DFT results

With PBE+D3(BJ), we obtain for an ultrathin sheet of trigonal Fe3SSe2 (P3m1) (1-layer slab) (remark: doubtful: differences from other cells or methods may come from unequal k-meshes, smearings or other settings) a spin polarization near the Fermi level of -7.40 %. Calculations on the (001) surface plane of orthorhombic Cu2MnSn (Cmcm) (slab thickness = 6.5 Å) with DFT-PBEsol (remark: doubtful) yield a spin polarization near the Fermi level of -19.47 %. Calculations on the (100) surface of Tl2NiSnTe4 (I-42m) (8.4 Å film) with DFT-PBEsol (remark: doubtful) yield a spin polarization near the Fermi level of -47.91 %. With DFT-PBE, we obtain for tetragonal Fe4Ni (I4/mmm) a spin polarization near the Fermi level of -59.14 % and a highest spin magnetic moment among all atomic sites of 2.712 μ_B. With DFT-PBE, we obtain for neutral antisite cobalt on the titanium sublattice in tetragonal Ti2IrCo (P4/mmm) (32-atom supercell) (remark: doubtful: the run may have ended in a false, metastable or unconverged electronic or spin state) a spin polarization near the Fermi level of -3.53 %, a total magnetic moment per cell of 2.592 μ_B and a highest spin magnetic moment among all atomic sites of 1.561 μ_B. Calculations on Br substituting for Te (site 1 of 3) in MoVSeTe3 (P3m1) (1 in 12) with r²SCAN+D3(BJ) yield a spin polarization near the Fermi level of 35.07 %, a total magnetic moment per cell of 4.971 μ_B and a highest spin magnetic moment among all atomic sites of 1.378 μ_B. Calculations on the (110) surface plane of tetragonal CoCuAl2 (P4/mmm) (slab thickness = 10.2 Å) with DFT-PBE (remark: doubtful) yield a spin polarization near the Fermi level of -18.57 %. Calculations on a (110)-cut slab of MnCo2Si (thickness ≈ 8 Å, Fe substituted for the outermost Co) with DFT-PBEsol yield a spin polarization near the Fermi level of 30.55 % and a highest spin magnetic moment among all atomic sites of 2.848 μ_B. With DFT-PBEsol, we obtain for the (110) surface plane of cubic TiCo (Pm-3m) (slab thickness = 10.4 Å) (remark: doubtful) a spin polarization near the Fermi level of 1.44 %. With DFT (LDA), we obtain for the (110) surface plane of cubic MnNiAs (F-43m) (slab thickness = 10.0 Å) (remark: doubtful: the average over energy may be far from the value at the Fermi level itself, and can even change the other way) a spin polarization near the Fermi level of 65.03 %. With DFT-PBEsol, we obtain for cobalt substituting for iron in Heusler TiFe2Sn (Fm-3m) (dopant: Co, 25%) (remark: doubtful: the average over energy may be far from the value at the Fermi level itself, and can even change the other way) a spin polarization near the Fermi level of 24.49 %. With DFT-PBEsol, we obtain for the (11-20) surface plane of rhombohedral CoCu3Al2 (R-3m) (slab thickness = 3.9 Å) (remark: doubtful) a spin polarization near the Fermi level of -43.01 %. With WC, we obtain for a (110) film of NiFe (about 10 Å thick) (remark: doubtful) a spin polarization near the Fermi level of -69.66 %. With DFT (LDA), we obtain for the (110) surface of TiCo2Mn (Fm-3m) (6.0 Å film) (remark: doubtful) a spin polarization near the Fermi level of 16.25 %. Calculations on cubic CoFe (Pm-3m) with DFT-PBEsol yield a spin polarization near the Fermi level of -64.68 % and a highest spin magnetic moment among all atomic sites of 2.683 μ_B. Experiment gives CoFe (Pm-3m) an ordered moment of 2.9 μB (for Fe, ordered alloy, neutron diffraction and magnetometer). Calculations on tungsten substituting for zirconium in trigonal HfZrVN3 (P3m1) (site fraction 1/4) with DFT-PBEsol yield a spin polarization near the Fermi level of -2.04 %, a total magnetic moment per cell of 0.388 μ_B and a highest spin magnetic moment among all atomic sites of 0.484 μ_B.